Simulation summary

Compound	Symmetry	Case	Method	Remark	Result
Ag2PbSnS2Se2	C2, #5	-	TPSS	-	cell volume per atom 25.9 A^3/atom
ordered Rb0.8K0.2H	R-3m, #166	-3% biaxial strain parallel to (0001)	r²SCAN	-	cell length a 4.069 angstrom; unit-cell parameter c 52.45 angstrom; ρ 2.558 g/cm^3; nearest-neighbor distance averaged over all atoms 2.918 angstrom; distance from potassium to the closest atom in its first coordination shell 2.850 angstrom; longest K–neighbour distance in the first coordination sphere 2.850 angstrom
V2GaC	R-3m, #166	-	GGA-PBEsol	-	electron-phonon resistivity at 300 K 20.0 micro-ohm cm
RbNa5H6	P-62m	-	RPA@r2SCAN	doubtful: the cell and its end members may not have kept one structure	ΔH_mix relative to NaH (P63/mmc) and RbH (P63/mmc) 37.16 meV/atom
Y3Au2Zn	P4/mmm, #123	-	BLYP	-	density of states within about 0.2 eV of the Fermi energy 0.721 states/eV per atom
TaNbWCu3	Pm, #6	-	GGA-PBEsol	-	electron-phonon resistivity at 300 K 23.5 micro-ohm cm
Sc3CuAl3Si2	P-62m, #189	-	HSE	-	calculated energy gap 0.00 eV
ordered BeZn1.5Cd0.5SeTe2	C2, #5	+2% [100] uniaxial strain, lateral dimensions fixed	HSE	-	lowest optical phonon frequency at Γ (imaginary shown as negative) 48.97 cm-1
GaAl5P6	P3m1, #156	-	GGA-PBEsol	without LO-TO splitting	maximum zone-center phonon frequency (no LO-TO splitting) 476 cm-1
Si4Ge3C	P-43m, #215	-	HSE12s	-	ΔH_mix relative to SiC (F-43m) and SiGe (F-43m) 303.9 meV/atom
AuInTe2	P1, #1	-	GGA-PBEsol	-	cell volume per atom 29.7 A^3/atom
Hf3GeO8	Pmmm, #47	-	r2SCAN+D3(BJ)	-	cell volume per atom 11.8 A^3/atom
V2Sn	I4/mmm, #139	+2% (100) biaxial strain, out-of-plane dimension fixed	HSE	-	density of states within about 0.2 eV of the Fermi energy 0.438 states/eV per atom; average v_F 4.524 10⁵ m/s; E(ε) − E(0) 13.42 meV/atom; half-trace of the in-plane stress tensor (compression negative) 6.709 GPa
YbRu2Si2	I4/mmm, #139	-	r2SCAN-L	-	cell volume per atom 16.6 A^3/atom
InZnGa6	P4/mmm, #123	-	r²SCAN	-	cell volume per atom 18.5 A^3/atom
Pb5Sn2S5Se2	R3m, #160	-	LAK	doubtful: it includes the strain energy of another functional's geometry	E_form -0.63 eV/atom